Relaxed structures from a DFT study of the reaction Si-O + NH3 → Si-NH2 + H-O of one molecule with one Si-O bond in amorphous HfSiO4

They can include metastable forms, forms that only their symmetry keeps from distorting, and reference structures, such as a clean host or a free molecule. Many lattices were held, and may come from another functional. Learned potentials proposed many of the starting structures, and made any amorphous part.

A cell of the film with the gas or its products, at a minimum along the reaction's path (3 H, 18 Hf, 1 N, 72 O and 18 Si atoms), relaxed in r2SCAN+rVV10:
112
Lattice="11.572 0.3556 0.354 0.3579 11.0321 -0.2844 0.3497 -0.2862 11.2527" pbc="T T T"
O 8.473 11.192 0.125
O 5.542 1.243 0.168
Si 7.17 7.124 0.248
Hf 3.593 0.945 0.261
O 10.652 9.474 0.33
O 5.774 7.949 0.526
Si 7.095 1.438 0.587
O 4.285 10.165 0.66
O 11.497 3.993 0.907
O 2.841 4.502 0.932
Si 9.724 10.684 1.02
Si 11.096 5.499 1.465
O 10.526 0.774 1.557
O 0.814 6.031 1.592
O 1.601 9.184 1.673
Hf 0.419 1.633 1.755
O 2.577 1.915 1.789
O 7.706 6.784 1.761
Si 2.159 5.345 2.122
O 7.149 1.843 2.165
O 7.789 4.277 2.301
O 5.191 3.649 2.4
O 9.07 10.142 2.401
O 10.004 5.639 2.615
Si 8.391 5.687 2.728
Si 6.696 3.233 2.876
O 3.227 6.293 2.899
Si 1.127 9.721 3.116
Hf 3.61 2.854 3.246
O 1.818 4.207 3.231
O 0.879 0.331 3.44
O 11.192 3.078 3.472
O 4.681 1.21 3.573
H 5.896 7.282 3.566
O 11.216 9.5 3.695
Si 9.716 10.068 3.885
H 7.18 8.154 4.092
H 5.676 8.764 4.192
O 8.158 5.961 4.314
N 6.214 7.903 4.312
O 6.72 3.303 4.493
Si 3.165 6.033 4.529
O 1.887 9.398 4.536
Hf 0.486 3.448 4.721
O 8.951 8.875 4.715
O 9.356 0.437 4.94
O 2.334 2.299 4.879
O 3.765 4.546 4.878
O 1.714 6.585 5.019
Si 4.79 0.621 5.068
O 3.818 10.846 5.127
O 6.448 10.697 5.16
O 4.069 7.134 5.337
Hf 1.541 0.465 5.737
O 10.878 5.308 5.7
O 4.892 1.981 6.014
Hf 8.879 5.487 6.04
O 11.473 2.233 6.133
Hf 2.631 8.504 6.22
O 8.817 3.533 6.338
Si 8.826 8.626 6.323
Hf 6.584 3.214 6.46
Si 7.282 10.965 6.546
Hf 3.218 3.271 6.586
O 1.5 4.35 6.564
Hf 0.431 6.179 6.625
Hf 5.704 7.191 6.571
O 7.464 1.434 6.676
Hf 9.637 1.459 6.659
O 9.777 7.343 6.69
O 7.365 8.132 6.793
O 0.642 8.281 6.802
O 8.704 10.189 6.849
O 6.917 5.451 6.913
O 11.396 11.076 7.026
O 2.278 10.267 7.104
O 4.58 8.898 7.235
O 2.338 1.662 7.36
O 4.855 3.953 7.523
O 2.428 6.81 7.525
O 6.285 10.852 7.794
Si 11.595 9.862 8.099
O 4.979 6.613 8.392
Si 5.148 9.905 8.423
O 9.226 1.61 8.608
O 7.168 3.327 8.627
O 11.25 6.074 8.795
O 10.37 9.054 8.787
Hf 6.033 4.993 9.007
Hf 1.776 0.654 9.066
O 0.875 10.031 9.086
O 4.064 10.857 9.188
O 0.501 2.126 9.297
Hf 2.978 6.477 9.342
Si 8.519 2.777 9.438
O 9.551 4.013 9.592
O 5.802 9.028 9.616
O 1.948 4.661 9.817
Hf 11.438 4.292 10.002
O 1.218 7.415 9.987
O 4.335 4.825 10.069
Hf 10.6 7.632 10.171
O 3.232 2.287 10.273
O 7.091 5.601 10.543
Si 3.147 3.846 10.607
O 3.583 7.997 10.594
O 8.71 7.615 10.734
O 8.041 2.336 10.916
Si 5.075 8.622 11.025
Hf 1.535 9.137 11.008
O 1.822 0.109 11.239
O 10.895 5.88 11.354

A cell of the film with the gas or its products, at a minimum along the reaction's path (3 H, 18 Hf, 1 N, 72 O and 18 Si atoms), relaxed in r2SCAN+rVV10:
112
Lattice="11.572 0.3556 0.354 0.3579 11.0321 -0.2844 0.3497 -0.2862 11.2527" pbc="T T T"
Hf 1.067 9.53 -0.204
O 1.365 0.461 0.065
O 4.015 7.126 0.061
O 10.726 6.219 0.22
Hf 3.568 0.827 0.304
H 4.713 6.471 0.265
O 8.343 11.139 0.281
O 5.497 1.236 0.372
Si 7.319 7.234 0.388
O 10.539 9.477 0.378
Si 7.062 1.455 0.74
N 6.108 8.496 0.844
H 6.583 9.407 0.767
O 4.105 10.066 0.799
O 11.577 3.976 0.908
O 2.88 4.406 1.09
Si 9.662 10.675 1.116
O 10.444 0.802 1.599
Si 11.187 5.449 1.574
Hf 0.401 1.629 1.746
O 1.492 9.249 1.729
O 2.553 1.821 1.812
H 5.891 8.408 1.844
O 0.893 5.867 1.892
O 7.923 6.916 1.857
O 7.164 1.919 2.296
O 7.614 4.423 2.345
Si 2.336 5.296 2.309
O 9.046 10.177 2.523
O 10.013 5.487 2.65
O 5.15 3.608 2.781
Si 8.427 5.717 2.811
O 3.418 6.34 2.945
Si 6.721 3.284 3.063
Si 1.059 9.802 3.183
Hf 3.589 2.568 3.283
O 0.786 0.415 3.454
O 11.465 3.287 3.457
O 4.622 0.913 3.598
O 2.219 4.266 3.576
O 11.178 9.54 3.836
Si 9.653 10.039 4.023
O 8.205 5.973 4.387
Si 3.407 6.334 4.59
O 1.865 9.57 4.601
O 6.968 3.292 4.655
O 8.885 8.791 4.722
Hf 0.599 3.527 4.817
O 2.427 2.295 4.989
O 9.251 0.384 5.135
O 1.91 6.762 5.078
O 4.257 7.641 5.146
Si 4.799 0.527 5.154
O 6.473 10.688 5.264
O 3.838 10.823 5.388
O 4.201 5.204 5.504
O 10.965 5.394 5.8
Hf 1.534 0.525 5.858
O 4.942 2.032 5.901
Hf 8.885 5.431 6.107
O 11.517 2.296 6.18
Si 8.451 8.415 6.233
O 6.924 7.874 6.309
Hf 2.729 8.658 6.252
O 8.916 3.459 6.491
Hf 6.691 3.137 6.617
O 1.672 4.406 6.552
Hf 3.377 3.281 6.686
Hf 0.651 6.194 6.674
Hf 5.375 6.785 6.718
Si 7.222 10.869 6.701
Hf 9.675 1.493 6.763
O 9.392 7.246 6.862
O 0.721 8.292 6.867
O 7.492 1.321 6.958
O 6.935 5.305 7.023
O 8.442 9.853 6.999
O 11.409 11.072 7.021
O 2.24 10.36 7.221
O 2.438 1.746 7.471
O 4.482 8.741 7.469
O 2.595 6.865 7.557
O 4.992 3.748 7.743
O 6.172 10.757 7.904
Si 11.627 9.883 8.126
O 4.942 6.362 8.643
Si 5.079 9.788 8.575
O 9.405 1.605 8.752
O 7.384 3.328 8.759
O 11.392 6.066 8.822
O 10.426 9.045 8.814
O 0.81 10.127 9.143
Hf 1.791 0.724 9.166
O 0.517 2.209 9.227
Hf 6.137 4.835 9.262
O 4.074 10.874 9.287
Hf 2.944 6.693 9.484
Si 8.68 2.743 9.604
O 5.724 8.91 9.787
O 9.659 4.01 9.873
O 2.285 4.729 9.92
Hf 11.566 4.352 10.083
O 1.14 7.441 10.065
Hf 10.647 7.63 10.161
O 3.267 8.559 10.279
O 3.054 2.182 10.409
O 4.824 4.092 10.439
O 8.751 7.573 10.665
Si 3.306 3.728 10.757
O 6.897 5.771 10.874
O 8.073 2.279 11.03
Si 4.824 8.494 11.122

A cell of the film after the reaction (3 H, 18 Hf, 1 N, 72 O and 18 Si atoms), relaxed in r2SCAN+rVV10:
112
Lattice="11.572 0.3556 0.354 0.3579 11.0321 -0.2844 0.3497 -0.2862 11.2527" pbc="T T T"
Si 4.217 8.499 0.041
Hf 0.92 9.77 -0.034
O 1.253 0.659 0.087
Si 7.618 7.319 0.076
N 7.535 9.013 0.141
O 11.236 6.299 0.235
Hf 3.453 0.704 0.316
O 3.208 9.782 0.294
O 10.471 9.409 0.4
O 8.165 0.403 0.489
O 5.422 0.949 0.485
Si 6.968 1.483 0.719
H 6.918 9.41 0.841
O 11.592 3.926 0.914
O 2.757 4.352 1.021
Si 9.605 10.644 1.098
O 5.123 8.286 1.363
O 10.589 0.601 1.585
Si 11.27 5.417 1.603
O 7.882 6.941 1.642
Hf 0.366 1.659 1.812
O 2.537 1.676 1.909
O 1.229 9.24 1.863
H 4.798 7.609 1.977
O 0.868 5.7 2.183
O 7.092 1.96 2.265
O 7.407 4.499 2.291
Si 2.372 5.144 2.349
O 9.891 5.445 2.383
O 8.972 10.294 2.533
Si 8.332 5.766 2.629
O 5.021 3.464 2.803
O 3.473 6.213 2.916
Si 6.621 3.311 3.041
Si 0.848 9.839 3.291
Hf 3.594 2.323 3.44
O 11.366 3.356 3.453
O 0.598 0.457 3.56
O 2.301 4.084 3.588
O 4.475 0.553 3.695
O 10.983 9.619 4.06
Si 9.45 10.139 4.079
O 8.226 6.041 4.225
O 6.896 3.315 4.626
Si 3.418 6.304 4.559
O 1.782 9.618 4.615
O 8.624 8.908 4.733
Hf 0.563 3.52 4.816
O 1.889 6.725 4.947
O 2.281 2.179 5.04
O 4.244 7.641 5.086
O 9.018 0.492 5.18
Si 4.662 0.373 5.291
O 4.186 5.195 5.506
O 6.336 10.641 5.537
O 3.714 10.712 5.638
O 4.784 2.014 5.748
O 10.917 5.385 5.803
Hf 1.327 0.516 5.926
Hf 8.806 5.46 5.968
O 11.392 2.352 6.218
Hf 2.742 8.687 6.193
Si 8.354 8.459 6.266
O 8.822 3.475 6.423
O 1.666 4.403 6.476
Hf 0.663 6.243 6.548
O 6.839 7.923 6.452
Hf 6.63 3.18 6.596
Hf 3.309 3.226 6.704
Hf 5.296 6.752 6.702
O 0.711 8.302 6.739
Hf 9.552 1.545 6.81
O 6.843 5.32 6.834
O 9.331 7.252 6.758
Si 7.156 10.857 6.926
O 11.344 11.131 6.984
O 7.324 1.352 7.141
O 8.437 9.878 7.086
O 1.974 10.257 7.326
O 2.618 6.879 7.357
O 2.379 1.673 7.481
O 4.419 8.703 7.53
O 4.953 3.636 7.749
Si 11.786 9.96 8.093
O 6.221 10.59 8.211
O 4.75 6.205 8.56
O 7.458 3.589 8.703
Si 4.993 9.665 8.7
O 9.321 1.697 8.797
O 10.591 9.025 8.768
O 11.854 6.146 8.893
Hf 1.722 0.749 9.208
O 0.513 2.266 9.174
O 0.657 10.307 9.243
Hf 6.061 4.889 9.348
Hf 2.721 6.429 9.299
O 3.919 10.747 9.281
Si 8.592 2.842 9.644
O 2.404 4.461 9.74
O 1.445 7.856 9.992
O 5.418 8.756 9.988
O 9.677 3.971 10.087
Hf 11.581 4.357 10.127
Hf 10.908 7.673 10.137
O 9.22 6.776 10.332
O 3.173 2.053 10.437
H 7.785 9.231 10.521
O 4.958 3.919 10.57
O 6.809 6.117 10.658
Si 3.41 3.619 10.753
O 7.697 2.37 10.923
O 3.733 6.892 10.939

A cell of the film with the gas or its products, at a minimum along the reaction's path (3 H, 18 Hf, 1 N, 72 O and 18 Si atoms), relaxed in r2SCAN+rVV10:
112
Lattice="11.572 0.3556 0.354 0.3579 11.0321 -0.2844 0.3497 -0.2862 11.2527" pbc="T T T"
Hf 0.653 9.734 -0.113
O 1.265 0.489 0.081
Hf 3.479 0.763 0.245
O 10.805 6.234 0.21
O 5.38 1.245 0.325
Si 7.207 7.214 0.251
O 10.271 9.461 0.4
O 7.911 0.239 0.543
O 3.982 9.962 0.625
Si 6.928 1.536 0.713
O 5.967 8.161 0.702
O 11.506 3.896 0.813
O 2.637 4.417 0.965
Si 9.488 10.726 1.149
O 10.477 0.673 1.513
Si 11.037 5.317 1.549
Hf 0.344 1.701 1.683
O 2.497 1.842 1.701
O 7.91 6.886 1.681
O 1.231 9.262 1.751
O 0.667 5.613 2.091
H 9.589 7.742 2.162
O 7.01 1.985 2.275
O 7.071 4.568 2.325
Si 2.197 5.125 2.317
O 9.672 5.068 2.331
H 11.232 7.953 2.382
O 8.917 10.385 2.598
Si 8.199 5.643 2.656
N 10.321 7.974 2.823
O 4.852 3.39 2.894
O 3.267 6.195 2.913
Si 6.454 3.286 3.077
Si 0.994 9.959 3.182
O 0.883 0.544 3.353
Hf 3.387 2.255 3.385
O 11.309 3.286 3.413
O 2.136 4.059 3.55
H 10.32 7.31 3.59
O 4.31 0.539 3.693
O 11.112 10.077 4.127
Si 9.509 10.162 4.098
O 8.211 5.979 4.239
Si 3.304 6.268 4.545
O 1.877 9.643 4.521
O 6.826 3.314 4.639
Hf 0.454 3.514 4.788
O 8.819 8.893 4.836
O 1.807 6.726 5.012
O 2.215 2.206 5.073
O 4.16 7.587 5.071
O 8.878 0.476 5.239
Si 4.597 0.363 5.274
O 6.33 10.623 5.364
O 4.067 5.162 5.509
O 10.823 5.399 5.741
O 3.686 10.712 5.705
O 4.739 1.974 5.8
Hf 1.299 0.504 5.956
Hf 8.718 5.439 6.02
O 11.333 2.301 6.142
Hf 2.647 8.635 6.146
O 6.843 7.819 6.283
Si 8.347 8.43 6.302
O 8.766 3.48 6.452
O 1.526 4.394 6.517
Hf 6.522 3.116 6.591
Hf 0.503 6.247 6.597
O 0.574 8.316 6.615
Hf 3.203 3.233 6.681
Hf 5.263 6.748 6.658
Hf 9.495 1.544 6.795
Si 7.075 10.868 6.792
O 6.766 5.266 6.923
O 9.287 7.213 6.863
O 11.305 11.148 6.981
O 7.302 1.333 7.069
O 8.25 9.817 7.159
O 1.904 10.189 7.327
O 4.363 8.67 7.441
O 2.277 1.651 7.481
O 2.412 6.926 7.493
O 4.838 3.63 7.725
O 5.949 10.816 7.938
Si 11.72 9.937 8.046
O 4.737 6.251 8.536
Si 4.93 9.733 8.538
O 7.286 3.377 8.707
O 9.279 1.652 8.786
O 11.42 6.133 8.834
O 10.544 9.002 8.75
Hf 1.629 0.735 9.209
O 0.385 2.228 9.164
Hf 5.986 4.808 9.244
O 3.806 10.651 9.297
Hf 2.785 6.572 9.403
Si 8.555 2.82 9.598
O 12.126 10.643 9.57
O 5.642 8.883 9.708
O 9.573 4.068 9.845
O 2.228 4.627 9.758
Hf 11.481 4.372 10.021
Hf 10.584 7.649 10.135
O 1.222 7.73 10.09
O 2.981 2.114 10.314
O 4.756 4.008 10.471
O 8.693 7.574 10.555
Si 3.226 3.664 10.693
O 6.992 5.688 10.65
O 3.874 7.302 10.87
O 7.916 2.395 11.025
Si 5.028 8.407 11.16

A cell of the film with the gas or its products, at a minimum along the reaction's path (3 H, 18 Hf, 1 N, 72 O and 18 Si atoms), relaxed in r2SCAN+rVV10:
112
Lattice="11.572 0.3556 0.354 0.3579 11.0321 -0.2844 0.3497 -0.2862 11.2527" pbc="T T T"
Si 4.672 8.694 -0.078
Hf 0.645 9.767 -0.127
O 1.231 0.52 0.085
O 10.813 6.353 0.2
Hf 3.431 0.766 0.283
Si 7.206 7.231 0.264
O 8.218 11.258 0.255
O 5.334 1.256 0.37
O 10.27 9.475 0.4
O 3.955 9.955 0.632
Si 6.894 1.537 0.714
O 5.968 8.181 0.717
O 11.494 4.065 0.918
O 2.753 4.358 1.008
Si 9.464 10.742 1.121
O 10.416 0.725 1.494
Hf 0.251 1.815 1.663
Si 10.964 5.644 1.684
O 7.902 6.897 1.699
O 1.232 9.266 1.73
O 2.406 1.807 1.755
O 0.8 5.624 2.115
H 9.608 7.813 2.23
O 7.024 1.995 2.272
O 6.985 4.594 2.327
O 9.596 4.969 2.257
Si 2.287 5.088 2.337
H 11.242 8.041 2.385
N 10.48 7.38 2.545
Si 8.167 5.613 2.637
O 8.912 10.287 2.559
O 4.835 3.347 2.893
O 3.355 6.16 2.938
Si 6.433 3.282 3.075
Si 0.92 9.938 3.167
O 0.677 0.527 3.385
Hf 3.366 2.231 3.394
O 11.269 3.297 3.484
O 2.17 4.041 3.587
H 10.411 7.301 3.562
O 4.286 0.507 3.688
O 11.034 9.755 3.94
Si 9.482 10.175 4.079
O 8.235 5.967 4.221
O 1.78 9.664 4.538
O 6.819 3.313 4.634
Si 3.327 6.282 4.56
Hf 0.47 3.526 4.815
O 8.788 8.877 4.765
O 1.823 6.735 5.01
O 2.203 2.176 5.08
O 4.16 7.617 5.081
O 8.996 0.509 5.172
Si 4.577 0.346 5.267
O 6.317 10.619 5.359
O 4.096 5.189 5.534
O 3.663 10.692 5.693
O 4.732 1.956 5.791
O 10.842 5.416 5.767
Hf 1.272 0.504 5.955
Hf 8.732 5.442 6.007
Hf 2.641 8.646 6.148
O 11.342 2.34 6.216
O 6.813 7.843 6.254
Si 8.319 8.43 6.253
O 8.767 3.481 6.44
O 1.566 4.397 6.524
Hf 6.536 3.127 6.587
Hf 0.546 6.231 6.633
O 0.584 8.303 6.646
Hf 3.22 3.216 6.684
Hf 5.25 6.755 6.67
Hf 9.507 1.563 6.806
O 9.258 7.23 6.829
Si 7.064 10.869 6.785
O 6.779 5.281 6.916
O 11.285 11.127 6.946
O 7.321 1.324 7.028
O 8.262 9.83 7.093
O 1.886 10.203 7.327
O 2.273 1.662 7.496
O 2.448 6.919 7.49
O 4.35 8.689 7.457
O 4.859 3.628 7.714
O 5.959 10.816 7.949
Si 11.713 9.946 8.044
O 4.751 6.259 8.553
Si 4.923 9.745 8.556
O 7.315 3.391 8.693
O 10.518 9.034 8.737
O 9.303 1.675 8.789
O 11.437 6.138 8.858
Hf 1.625 0.755 9.22
Hf 6.012 4.822 9.24
O 0.401 2.252 9.275
O 3.8 10.664 9.316
Hf 2.792 6.584 9.418
Si 8.569 2.835 9.612
O 12.101 10.675 9.56
O 5.633 8.89 9.722
O 2.246 4.648 9.819
O 9.578 4.074 9.908
Hf 10.573 7.668 10.114
O 1.244 7.783 10.059
Hf 11.487 4.395 10.16
O 2.995 2.116 10.338
O 4.785 3.992 10.44
O 8.687 7.597 10.566
Si 3.26 3.664 10.712
O 6.995 5.704 10.662
O 3.885 7.285 10.891
O 7.879 2.378 11.006

A cell of the film with the gas or its products, at a minimum along the reaction's path (3 H, 18 Hf, 1 N, 72 O and 18 Si atoms), relaxed in r2SCAN+rVV10:
112
Lattice="11.572 0.3556 0.354 0.3579 11.0321 -0.2844 0.3497 -0.2862 11.2527" pbc="T T T"
Hf 0.766 9.651 -0.159
Hf 3.606 0.856 0.106
O 5.519 1.296 0.224
Si 7.221 7.198 0.224
O 10.37 9.385 0.357
O 8.334 11.214 0.396
O 5.912 8.078 0.618
O 4.146 10.101 0.605
Si 7.042 1.525 0.732
O 11.496 3.921 0.771
O 2.518 4.609 0.794
Si 9.616 10.631 1.169
O 10.591 0.612 1.407
O 2.595 2.067 1.404
Hf 0.408 1.725 1.493
Si 10.989 5.346 1.478
O 7.915 6.937 1.676
O 1.326 9.229 1.721
O 0.56 5.678 2.068
Si 2.101 5.147 2.228
O 7.029 2.026 2.28
O 6.993 4.605 2.321
O 9.641 5.099 2.286
Si 8.157 5.663 2.619
O 9.173 10.12 2.619
O 3.211 6.161 2.848
O 4.784 3.312 2.919
O 1.471 0.621 3.028
Si 1.224 10.158 3.03
Si 6.388 3.301 3.072
Hf 3.259 2.144 3.243
O 11.25 3.073 3.355
O 2.022 3.989 3.375
O 4.359 0.558 3.647
O 11.289 10.889 3.783
Si 9.915 9.988 4.095
O 8.193 5.947 4.21
H 10.165 7.633 4.179
H 11.66 8.334 4.215
H 7.465 9.119 4.294
N 10.681 8.466 4.442
Si 3.275 6.255 4.47
O 1.812 9.656 4.481
O 6.786 3.346 4.639
Hf 0.41 3.431 4.683
O 8.285 8.733 4.651
O 1.776 6.724 4.923
O 2.216 2.197 5.018
O 4.151 7.535 5.032
O 9.284 11.061 5.144
Si 4.609 0.349 5.219
O 6.343 10.562 5.237
O 3.993 5.092 5.405
O 3.701 10.66 5.622
O 10.796 5.323 5.683
O 4.768 1.9 5.867
Hf 1.313 0.491 5.984
Hf 8.689 5.306 5.956
O 11.324 2.226 6.075
Hf 2.691 8.636 6.101
O 6.589 7.725 6.342
Si 8.096 8.271 6.255
O 8.754 3.352 6.415
O 1.49 4.343 6.419
Hf 0.525 6.168 6.489
Hf 6.512 3.044 6.589
Hf 3.203 3.229 6.605
Hf 9.507 1.412 6.743
Hf 5.093 6.551 6.712
Si 7.095 10.791 6.673
O 9.114 7.12 6.751
O 0.731 8.236 6.774
O 6.765 5.184 6.931
O 7.341 1.246 6.965
O 11.374 11.091 6.97
O 8.152 9.649 7.104
O 2.625 6.745 7.338
O 1.973 10.206 7.3
O 2.267 1.663 7.436
O 4.284 8.629 7.482
O 4.813 3.707 7.667
O 5.925 10.802 7.777
Si 11.749 9.893 8.059
Si 4.956 9.732 8.47
O 9.304 1.549 8.722
O 7.254 3.219 8.725
O 11.405 6.123 8.73
O 4.829 6.253 8.676
O 10.492 9.024 8.686
Hf 1.661 0.713 9.172
O 0.392 2.194 9.187
O 3.875 10.701 9.223
Hf 6.054 4.748 9.273
Hf 2.821 6.603 9.316
Si 8.608 2.731 9.543
O 2.254 4.644 9.604
O 12.18 10.587 9.552
O 9.597 4.024 9.671
O 5.721 8.956 9.658
Hf 11.489 4.375 9.931
O 1.199 7.681 9.94
Hf 10.564 7.654 10.055
O 2.994 2.154 10.159
O 4.774 3.983 10.478
O 8.675 7.589 10.513
Si 3.214 3.696 10.596
O 7.097 5.599 10.665
O 3.758 7.571 10.774
O 8.132 2.328 11.04
Si 5.052 8.504 11.095
O 1.721 0.142 11.268
O 11.112 5.932 11.369

A cell of the film after the reaction (3 H, 18 Hf, 1 N, 72 O and 18 Si atoms), relaxed in r2SCAN+rVV10:
112
Lattice="11.572 0.3556 0.354 0.3579 11.0321 -0.2844 0.3497 -0.2862 11.2527" pbc="T T T"
Hf 0.677 9.715 -0.21
O 1.27 0.499 0.048
Si 7.234 7.178 0.189
O 8.279 11.149 0.182
Hf 3.459 0.8 0.32
O 5.385 1.208 0.264
O 10.314 9.383 0.33
Si 6.946 1.429 0.618
O 5.994 8.129 0.637
O 4.077 10.005 0.649
O 11.553 4.012 0.845
O 2.798 4.445 0.917
Si 9.495 10.612 1.079
Si 11.182 5.521 1.433
O 10.479 0.573 1.507
O 1.549 9.277 1.53
O 7.935 6.85 1.631
Hf 0.368 1.642 1.743
O 0.867 6.011 1.689
O 2.481 1.882 1.812
Si 2.226 5.283 2.148
O 7.11 1.858 2.181
O 7.654 4.334 2.203
O 5.122 3.542 2.524
O 10.028 5.522 2.522
O 8.882 10.12 2.503
Si 8.421 5.672 2.599
Si 6.671 3.252 2.897
O 3.36 6.173 2.892
Si 1.133 9.771 2.994
Hf 3.552 2.704 3.324
O 1.85 4.141 3.254
O 0.825 0.38 3.414
O 11.125 3.102 3.443
O 4.414 0.909 3.521
O 11.178 9.65 3.489
Si 9.699 10.119 3.907
O 8.219 6.003 4.169
H 9.396 7.851 4.339
O 1.864 9.382 4.392
O 6.83 3.313 4.503
Si 3.381 5.977 4.524
H 7.077 7.807 4.458
Hf 0.452 3.451 4.695
O 2.238 2.223 4.907
O 3.817 4.458 4.942
N 9.407 8.683 4.943
O 9.216 0.448 4.976
O 1.927 6.558 5.014
Si 4.618 0.461 5.056
O 6.32 10.649 5.155
O 4.312 7.115 5.27
O 3.692 10.703 5.337
O 6.986 7.935 5.412
H 10.341 8.633 5.385
O 10.881 5.375 5.645
Hf 1.363 0.414 5.745
O 4.793 1.948 5.814
Hf 8.796 5.366 5.929
Hf 2.69 8.445 6.047
O 11.398 2.257 6.118
O 8.83 3.429 6.345
O 0.567 8.208 6.439
Hf 6.528 3.151 6.462
O 1.521 4.309 6.528
Si 8.268 8.338 6.515
Hf 3.202 3.168 6.602
Hf 0.542 6.137 6.574
Si 7.086 10.912 6.573
Hf 9.562 1.484 6.677
O 7.369 1.351 6.774
O 6.844 5.315 6.803
O 8.367 9.962 6.803
O 11.366 11.053 6.814
Hf 5.649 7.074 6.909
O 9.292 7.074 6.865
O 1.971 10.047 7.15
O 2.288 1.519 7.335
O 4.407 8.782 7.36
O 2.38 6.925 7.51
O 4.852 3.732 7.573
O 7.133 7.999 7.712
O 6.033 10.849 7.793
Si 11.814 9.871 7.895
O 4.772 6.263 8.537
Si 5.002 9.825 8.493
O 9.29 1.575 8.649
O 7.292 3.317 8.585
O 10.601 8.99 8.616
O 11.387 6.061 8.769
Hf 1.695 0.714 9.117
O 0.458 2.214 9.143
O 0.658 10.244 9.079
Hf 6.025 4.784 9.169
O 3.882 10.739 9.26
Hf 2.819 6.571 9.399
Si 8.556 2.73 9.479
O 5.642 8.97 9.692
O 9.579 3.962 9.768
O 2.234 4.636 9.755
Hf 11.469 4.335 9.987
Hf 10.577 7.633 10.02
O 1.216 7.694 10.012
O 2.98 2.11 10.31
O 4.785 3.945 10.336
O 8.7 7.558 10.488
Si 3.256 3.659 10.639
O 7.024 5.628 10.613
O 3.881 7.376 10.844
O 7.924 2.26 10.889
Si 5.062 8.453 11.132
O 11.068 5.976 11.325

A cell of the film with the gas or its products, at a minimum along the reaction's path (3 H, 18 Hf, 1 N, 72 O and 18 Si atoms), relaxed in r2SCAN+rVV10:
112
Lattice="11.5174 -0.1137 0.3405 -0.1137 11.4599 0.1998 0.3405 0.1998 11.2879" pbc="T T T"
O 4.581 0.059 0.994
O 0.649 8.27 1.084
O 8.195 11.209 1.245
Hf 1.192 1.464 1.285
O 8.532 2.182 1.332
O 9.614 8.969 1.271
O 0.947 3.438 1.357
O 11.1 0.278 1.508
Si 8.471 3.853 1.508
Si 10.639 7.703 1.511
O 9.99 4.221 1.9
O 7.493 6.96 1.94
O 2.563 6.276 2.138
O 3.283 9.374 2.051
Hf 7.656 9.178 2.18
Si 4.432 10.431 2.397
Hf 1.94 8.129 2.548
O 5.827 9.669 2.53
Hf 9.572 0.546 2.695
Si 11.277 3.663 2.724
O 7.484 4.122 2.767
O 2.157 0.996 2.878
O 10.401 7.012 2.938
O 5.014 6.277 3.225
O 10.947 2.207 3.435
Si 3.461 5.892 3.412
Hf 6.917 6.207 3.733
O 8.119 10.679 3.709
O 0.911 9.287 3.771
O 4.15 11.158 3.838
O 11.47 4.793 3.868
O 7.771 8.167 4.065
Si 3.006 0.603 4.176
O 8.671 1.64 4.229
O 3.059 4.549 4.163
Si 10.385 5.981 4.203
O 8.853 5.478 4.413
O 2.897 7.208 4.384
O 10.79 11.265 4.628
Hf 7.866 3.521 4.819
O 6.279 4.693 4.911
Si 0.433 10.325 4.863
O 3.609 1.829 5.002
Hf 7.265 0.205 5.074
O 6.517 2.076 5.391
O 1.766 11.248 5.356
O 10.928 6.707 5.507
Hf 10.584 1.544 5.591
O 0.886 2.332 5.745
Si 7.552 8.339 5.677
Hf 2.529 3.629 5.845
O 3.951 9.101 5.794
O 9.764 3.431 5.854
O 6.71 6.98 5.886
Si 3.201 7.671 5.922
O 6.523 9.599 5.985
O 8.688 0.169 6.356
O 5.229 11.482 6.419
O 11.354 9.383 6.477
O 4.503 3.941 6.571
O 8.815 8.611 6.598
O 1.784 7.711 6.713
Si 5.018 9.899 6.723
Hf 4.955 1.974 6.79
Hf 5.851 5.37 6.849
O 4.074 6.607 6.799
O 7.759 4.322 6.896
O 1.775 4.988 6.97
O 11.09 0.302 7.146
Si 9.313 4.099 7.309
Hf 11.316 7.381 7.292
Hf 1.521 0.896 7.37
O 3.024 2.159 7.424
Hf 9.669 10.21 7.594
O 9.955 5.473 7.902
O 2.514 10.804 8.101
O 6.274 2.389 8.221
O 9.718 2.839 8.262
O 4.762 9.599 8.251
Hf 2.462 6.264 8.397
O 10.507 8.595 8.744
O 0.567 1.855 8.831
O 6.009 5.516 8.821
O 0.469 6.546 8.784
O 2.973 8.045 9.078
Si 3.204 9.651 9.102
H 0.636 9.42 9.332
O 8.862 10.429 9.374
Si 10.696 2.457 9.54
O 3.503 5.138 9.624
O 4.827 1.096 9.786
Si 5.992 2.209 9.79
O 8.623 7.029 9.858
Hf 10.307 5.721 9.986
N 1.33 9.764 9.999
Si 5.048 5.069 10.068
O 10.866 3.869 10.317
H 1.103 10.72 10.287
O 9.856 1.392 10.421
O 5.481 3.558 10.515
Hf 9.326 8.885 10.462
O 3.816 10.196 10.526
O 7.241 1.629 10.639
H 1.302 9.177 10.84
Si 4.056 0.225 10.897
O 2.617 0.912 11.145
O 5.465 6.068 11.281
Si 8.588 1.26 11.384
Hf 7.292 6.727 11.365
O 7.551 8.807 11.426
O 8.446 4.938 11.478
O 10.625 7.064 11.465
